First-principles data

Task: estimate the PBEsol result for Lu2O3 (Cmcm) (biaxial ε∥ = -3%, (010) plane).
Answer: median optical transition energy E_med 8.801 eV, E_strained − E_unstrained 25.06 meV per atom and avg. in-plane stress (+ = tension) -10.82 GPa

Task: estimate the r2SCAN result for ordered Cd0.4Zn0.6S0.8Te0.2 (R3m) (at the lattice parameters of Mg2Zn3S4Te).
Answer: median optical transition energy E_med 5.822 eV

Task: estimate the PBEsol result for ZnV2O6 (C2).
Answer: median optical transition energy E_med 5.407 eV

Task: estimate the r2SCAN+D3(BJ) result for downeyite (SeO2).
Answer: median optical transition energy E_med 7.226 eV

Q: What does r2SCAN give for CuBSSe (Cc) (biaxial ε∥ = +1.6%, (100) plane)?
A: The median optical transition energy E_med is 5.384 eV, the E_strained − E_unstrained is 5.378 meV per atom and the avg. in-plane stress (+ = tension) is 3.519 GPa.

Task: estimate the MVS result for chalcopyrite CuGaSe2.
Answer: median optical transition energy E_med 5.637 eV

Q: What does rev-vdW-DF2 give for HfO3 (Cmcm) (+1% biaxial strain in the (010) plane)?
A: The median optical transition energy E_med is 9.041 eV, the E_strained − E_unstrained is 2.120 meV per atom and the avg. in-plane stress (+ = tension) is 3.191 GPa.

Task: estimate the G0W0+BSE result for LaAlSe2 (Cm) (at 6 GPa).
Answer: median optical transition energy E_med 3.209 eV

Q: What does MGGAC give for CaSnN2 (P4/nmm)?
A: The median optical transition energy E_med is 6.524 eV.

Q: What does HSE06 give for MgGa2Te4 (Aem2)?
A: The median optical transition energy E_med is 4.938 eV.

Q: What does mBJ give for ordered In0.625Ga0.375N (C222)?
A: The median optical transition energy E_med is 6.583 eV.

Q: What does r2SCAN+D3(BJ) give for AuCl3 (P21/c) (strained +1.5% in shear between [001] and [010])?
A: The median optical transition energy E_med is 4.518 eV, the E_strained − E_unstrained is 0.229 meV per atom and the stress in shear is 0.190 GPa.

Task: estimate the TM result for Hg3PbS2Se2 (Cmm2).
Answer: median optical transition energy E_med 3.368 eV

Q: What does TPSS give for ordered Mg2Zn0.5Hg0.5As2 (P3m1) (-4.5% [0001] uniaxial strain, lateral dimensions fixed)?
A: The median optical transition energy E_med is 3.091 eV, the E_strained − E_unstrained is 15.96 meV per atom and the uniaxial normal stress (compression negative) is -4.995 GPa.

Task: estimate the r2SCAN result for K5H4Br (R-3m).
Answer: median optical transition energy E_med 7.772 eV

Task: estimate the PBEsol result for B8 BaO.
Answer: median optical transition energy E_med 7.326 eV

Task: estimate the r2SCAN result for ordered Mg0.5Hg0.25Cd0.25Te (P3m1) (at the lattice parameters of Mg2HgZnTe4).
Answer: median optical transition energy E_med 4.923 eV

Q: What does r2SCAN give for monoclinic Y2O3 (C2/m) (at 10 GPa)?
A: The median optical transition energy E_med is 9.862 eV.

Q: What does SCAN give for ordered Sr0.5Ca0.5MoO4 (I-4)?
A: The median optical transition energy E_med is 8.017 eV.

Q: What does DD-r2SCANH give for SrBi2TiO6 (R3) (remark: doubtful: the result may have an error that comes from the set-up or the analysis)?
A: The median optical transition energy E_med is 7.435 eV.

Task: estimate the r2SCAN result for CdSnO3 (R-3c) (biaxial ε∥ = -2%, (0001) plane).
Answer: median optical transition energy E_med 9.054 eV, E_strained − E_unstrained 12.27 meV per atom and avg. in-plane stress (+ = tension) -7.820 GPa

Q: What does PBEsol give for BaSrNH (P63mc) (at the lattice parameters of BaCaNH)?
A: The median optical transition energy E_med is 4.208 eV.

Q: What does PBEsol give for reidite (ZrSiO4) (I41/a) (external pressure of 4 GPa)?
A: The median optical transition energy E_med is 9.261 eV.

Q: What does r2SCAN+D3(BJ) give for InSeCl (Pmmn) (on the lattice of ScSeCl)?
A: The median optical transition energy E_med is 5.798 eV.

Q: What does TASK give for In4NPAs2 (P-4m2)?
A: The median optical transition energy E_med is 4.285 eV.

Q: What does PBEsol give for Lu2Pt2O7 (Fd-3m)?
A: The median optical transition energy E_med is 5.408 eV.

Task: estimate the MGGAC result for SrCuSF (P4/nmm) (uniaxial [001] strain of -3.6%).
Answer: median optical transition energy E_med 7.329 eV

Q: What does PBEsol give for Cd2LuSbO6 (C2/m)?
A: The median optical transition energy E_med is 7.768 eV.

Task: estimate the HSE06+BSE result for YbI2 (Pnnm) (+1.8% shear strain between [001] and [100]).
Answer: median optical transition energy E_med 6.028 eV

Q: What does HLE17 give for SrCuSeF (P4/nmm) (+1.5% biaxial strain in the (001) plane, other dimensions held)?
A: The median optical transition energy E_med is 6.261 eV.

Task: estimate the G0W0+BSE result for Pb3CdS4 (P-43m).
Answer: median optical transition energy E_med 4.673 eV

Task: estimate the Hartree-Fock result for CaNbVO6 (P-1) (P-1 order with 33% unlike pairs).
Answer: median optical transition energy E_med 18.12 eV